First-principles data

We ran r²SCAN+rVV10 on Pr7SBr12 (R-3, No. 148) and found that its cell volume per atom is 32.2 Å^3/atom. When Ti2AuN MAX phase is calculated with r2SCAN, the cell volume per atom is 13.3 Å^3/atom. We ran r2SCAN on Hf5In2B8 (Immm, No. 71) and found that its cell volume per atom is 12.8 Å^3/atom. We ran r2SCAN on the (201) surface of ZnSiTeO6 (P4_2nm, No. 102) (remark: may be polar) and found that its surface formation energy is 1.31 J m-2. When InGeTe (R-3m, No. 166) is calculated with r²SCAN+rVV10, the E_form is -0.26 eV/atom. We ran r2SCAN on Pt14ZnGe (R3m, No. 160) and found that its crystal density is 19.67 g/cc, its energy above the lowest-energy combination of other phases is 45 meV atom⁻¹, its energy of cohesion is 5.45 eV/atom and its DOS at EF is 1.13 per eV per atom. When Rb4Nb9O16 (Cm) is calculated with r2SCAN, the cell volume per atom is 14.1 Å^3/atom. We ran HSE06+D3 on Cd5Zn(OH)S5Cl (Cm) and found that its magnetization M is 0.00 Bohr magnetons per atom. When the (20-1) surface of PtGe3O8 (C2/m, No. 12) is calculated with r2SCAN, the surface formation energy is 1.23 J m-2. When Hf2MoAl3 (R-3m, No. 166) is calculated with r2SCAN, the average vacancy-set energy is 2.49 eV. We ran r²SCAN+rVV10 on AuIn11Si12Se36 (C2) and found that its modulus of rigidity is 18 GPa and its Young's modulus E is 45 GPa. When the (100) surface of rock-salt CdS (Fm-3m) is calculated with r²SCAN+rVV10, the surface formation energy is 0.55 J m-2. When Mn (I-43m, No. 217) is calculated with r2SCAN, the magnetization M is 0.37 Bohr magnetons per atom. When Ti6Co7Al16 (Fm-3m, No. 225) is calculated with r2SCAN, the cell volume per atom is 13.8 Å^3/atom. We ran r²SCAN+rVV10 on Ni3Bi2S2 (C2/m) and found that its modulus of rigidity is 21 GPa and its Young's modulus E is 58 GPa. We ran r²SCAN+rVV10 on the (10-11) surface of Zr6SiBr12 (R-3, No. 148) and found that its surface formation energy is 0.22 J m-2. When the V_O^0 defect in MnSn3O8 (Cmmm, No. 65) is calculated with r²SCAN+rVV10, the vacancy-induced Δμ_tot is 0.00 μ_B. When Rb4InHf3SbO12 (P3m1, No. 156) is calculated with PBEsol, the K0 is 145 GPa. When Th2HfC2Se2 (I4_1/acd, No. 142) is calculated with r2SCAN, the modulus of rigidity is 58 GPa and the Young's modulus E is 143 GPa. As measured, HfSiO4 (I41/amd) has a density of 7 g/cm³ (hafnon, zircon type). When HfSiO4 (I41/amd) is calculated with r2SCAN, the crystal density is 6.97 g/cc and the energy of cohesion is 7.19 eV/atom. We ran DD-r²SCANH on LiMg2AlS4 (Pmn2_1, No. 31) and found that its theoretical band gap is 6.08 eV. We ran r2SCAN on the (100) surface of Bi4Si3Se12 (I-43d) (remark: perhaps lowered by a distortion) and found that its surface formation energy is 0.18 J m-2. We ran r²SCAN+rVV10 on Li4Sn (C2/m) and found that its E_form is -0.38 eV/atom. We ran r2SCAN on ZrTa2C3 (Fddd, No. 70) and found that its E_form is -0.83 eV/atom. We ran r²SCAN+rVV10 on the (011) surface of Tl2ThTe3 (Fddd, No. 70) and found that its surface formation energy is 0.44 J m-2. When the (310) surface of ZnBe3Se4 (P-43m, No. 215) is calculated with r2SCAN, the surface formation energy is 0.77 J m-2. We ran r²SCAN+U on Ni(HCO3)2 (P2_1/c, No. 14) and found that its E_form is -1.37 eV/atom. When NaSr3CdAsS3 (R3m, No. 160) is calculated with r2SCAN, the E_form is -1.77 eV/atom. Experiment gives TiO2 (P42/mnm) a smallest direct gap of 3.2 eV (rutile) and a density of 4.23 g/cm³ (rutile, from specific gravity). We ran r²SCANh on rutile TiO2 and found that its theoretical minimum direct energy gap is 3.10 eV, its crystal density is 4.29 g/cc and its energy above the lowest-energy combination of other phases is 15 meV atom⁻¹. When the (001) surface of Ag2Nb3S6 (Cmc2_1, No. 36) is calculated with r2SCAN, the r2SCAN-calculated energy of nondissociative adsorption of H2 is -0.26 eV. When Cs2ZnTe2 (P-4m2, No. 115) is calculated with r²SCAN+rVV10, the modulus of rigidity is 11 GPa and the Young's modulus E is 27 GPa. We ran HSE06 on ordered Sn0.1Ge0.9 (I-4, No. 82) and found that its magnetization M is 0.00 Bohr magnetons per atom.